TaSSe (P21/m)
functional: LDA
mean density of states in a window of roughly ±0.4 eV centred on EF: 0.457 states/eV per atom